1. zirconium(III) nitride (ZrN) in P-3m1, no. 164, sulfur substituting for nitrogen, 1 out of 18: DFT-PBEsol unit-cell parameter a 3.182 Å, cell length c 5.723 Å, mean dopant–neighbour distance over the 6 closest atoms 2.474 Å, per-atom volume change ΔV/V_0 2.322 %
2. tantalum monoarsenide (TaAs) in I41md, no. 109: DFT-PBEsol calculated energy gap between occupied and unoccupied states 0.047 eV
3. Nb2WCN2(11-20) surface in P3m1, no. 156, 4.4 Å thick film: DFT-PBE γ_surf 3.0 J m⁻²
4. Fe2Ni in P-3m1, no. 164: DFT-PBEsol mean atomic volume 11 Å3/atom
5. Sr2HfTiO6 in I4/m, no. 87: DFT-PBE unit-cell parameter a 5.671 Å, cell length c 8.131 Å
6. In3P2As in P-3m1, no. 164: LAK (remark: doubtful) electronic density of states near the Fermi level (within about 0.4 eV) 0.405 states/eV per atom
7. CoWP(010) surface in Pnma, no. 62, 3.7 Å thick film: DFT-PBEsol average nearest-neighbor distance 2.273 Å, extent of the slab's atomic coordinates along the surface normal 2.190 Å, minimum interatomic distance 2.179 Å
8. TiSn2S6 in C2/m: PBE+D3(BJ) mean interlayer distance 5.721 Å